Task: estimate the r²SCAN result for MoAs (space group P-6m2) (-1% uniaxial strain along [0001]).
Answer: basal-plane resistivity due to electron-phonon scattering at 300 K 15.81 μΩ cm, c-axis ρe-ph at 300 K 11.80 μΩ cm, dimensionless electron–phonon coupling λel-ph 0.258 and conduction-electron mean free path at 300 K 9.199 nm

Task: estimate the GGA-PBEsol result for LaAu2Sn2 (space group I4/mmm) (on the lattice of LaAu2Ge2) (remark: without LO-TO splitting).
Answer: ω_max(Γ) 284 cm-1